Computed values

compound, case, method, remark, E_vac − E_VBM [eV]
germanium monosulfide, nanosheet, rev-vdW-DF2, -, 5.06
MnBi2Te4, "sheet, +3% biaxial strain in its plane", SCAN, -, 5.20
Sb2Se2Te, sheet, MS2, doubtful, 5.53
SnZrF₆, "nanosheet, ε_biax = +1% in plane", HSE06@PBE, -, 7.85
InGaS2, "sheet, -0.5% uniaxial strain along a shortest lattice vector", PBE, -, 6.31
LiGaSSe, "nanosheet, at the lattice parameters of InGaSSe", PBE, doubtful, 3.48
TaReS4, sheet, PBEsol, -, 5.70
SbNbC₂, "nanosheet, uniaxial strain εyy = +2.4%, y in-plane and ⊥ shortest lattice vector", HSE06@PBE, doubtful, 6.04
tin monoxide, nanosheet, WC, -, 5.34
tin(II) iodide, nanosheet, PBEsol, -, 5.83
ordered InSe₀.₅S₀.₅, nanosheet, PBE, doubtful, 6.39
ordered MoS₁.₅Te₀.₅, "nanosheet, ε_biax = +1.5% in plane", PBEsol, -, 5.51